Calculated properties

compound  space group  theory  lightness in the CIE L*a*b* color space  color coordinate a*  color parameter b*  C* value in CIELAB color space
Al$_2$Ga$_8$NiLa$_3$  No. 47  r2SCAN  78  -1  2  2